crystal	symmetry	system	method	remark	result
MnCo3Ga4	P4/mmm	-	GGA-PBEsol	-	plasma energy (carriers by spin, majority) 3.2 eV; states at Fermi level (carriers by spin, majority) 0.20 per eV per atom; electron phonon coupling lambda (carriers by spin, majority) 0.20; transport electron phonon coupling (carriers by spin, majority) 0.15; plasma energy (carriers by spin, minority) 2.1 eV; states at Fermi level (carriers by spin, minority) 0.18 per eV per atom
HgInAsSe	R3m	-	r2SCAN + SOC	The undoped crystal's own electrons and holes change the coefficient by 10 μV/K or more up to 10¹⁹ per cm³ at 300 K, up to 10¹⁹ at 600 K and up to 10²⁰ at 900 K, and the second set's often at heavier doping and lower temperature too. Those values, of which some even have their sign reversed, hang on the gap, and on giving electrons and holes the same relaxation time. r2SCAN can close a real gap	undoped carriers of each sign (300 K) 8.9e+17 per cm³; undoped carriers of each sign (600 K) 3.5e+18 per cm³; undoped carriers of each sign (900 K) 8.3e+18 per cm³
NiCo4VS8	R3m	-	r²SCAN	-	mean phonon frequency (Ni) 211 cm-1; mean phonon frequency (Co) 230 cm-1; mean phonon frequency (V) 281 cm-1; mean phonon frequency (S) 309 cm-1
Sr2GeF8	C2/m	electron transport	r2SCAN + SOC	-	Seebeck coefficient at 900 K (doping 1e+18 per cm³) -590 μV/K; Seebeck coefficient at 900 K (doping 1e+19 per cm³) -392 μV/K; Seebeck coefficient at 900 K (doping 1e+20 per cm³) -203 μV/K; Seebeck coefficient at 900 K (doping 1e+21 per cm³) -65 μV/K
SrCoF5	C2/c	-	r2SCAN+U	-	isochoric specific heat at 298 K 0.621 J/(g K)
YTeO3(NO3)	Cmce	-	r2SCAN+rVV10	-	isochoric specific heat at 298 K 0.478 J/(g K)
marcasite-type RuSb2	Pnnm	holes	r2SCAN + SOC	The undoped crystal's own electrons and holes change the coefficient by 10 μV/K or more up to 10¹⁸ per cm³ at 300 K, up to 10²⁰ at 600 K and up to 10²⁰ at 900 K, and the second set's often at heavier doping and lower temperature too. Those values hang on the gap, and on giving electrons and holes the same relaxation time. HSE06 gives these bands a gap of 0.52 eV	Seebeck coefficient at 600 K (doping 1e+18 per cm³) 91 μV/K; Seebeck coefficient at 600 K (doping 1e+19 per cm³) 166 μV/K; Seebeck coefficient at 600 K (doping 1e+20 per cm³) 243 μV/K; Seebeck coefficient at 600 K (doping 1e+21 per cm³) 130 μV/K
VN	I41md	hole carriers	r2SCAN + SOC	The undoped crystal's own electrons and holes change the coefficient by 10 μV/K or more up to 10¹⁹ per cm³ at 300 K, up to 10²⁰ at 600 K and up to 10²⁰ at 900 K, and the second set's often at heavier doping and lower temperature too. Those values hang on the gap, and on giving electrons and holes the same relaxation time. r2SCAN usually makes a gap too narrow. HSE06 gives these bands a gap of 0.34 eV	Seebeck coefficient at 600 K (doping 1e+18 per cm³) 48 μV/K; Seebeck coefficient at 600 K (doping 1e+19 per cm³) 66 μV/K; Seebeck coefficient at 600 K (doping 1e+20 per cm³) 122 μV/K; Seebeck coefficient at 600 K (doping 1e+21 per cm³) 69 μV/K